First-principles data

formula  space group  system  method  result
stannite-type InZn2CuS4  -  uniaxially strained by +2.4% along [110], zero transverse strain  GGA-PBEsol  lowest optical phonon frequency at Γ (imaginary shown as negative) 82.42 1/cm
orthorhombic Cu2BaGeSe4  I222  +1.5% (001) biaxial strain  r²SCAN  lowest optical phonon frequency at Γ (imaginary shown as negative) 11.38 1/cm
tetragonal Cu2AgPS4  I-42m  -  r²SCAN  lowest optical phonon frequency at Γ (imaginary shown as negative) 35.16 1/cm; ⟨ε∞⟩ 8.021; static refractive index n(0) averaged over directions 2.832
cubic SnMg3O  Pm-3m  keeping the Mg3GeO lattice  GGA-PBEsol  lowest optical phonon frequency at Γ (imaginary shown as negative) 185.6 1/cm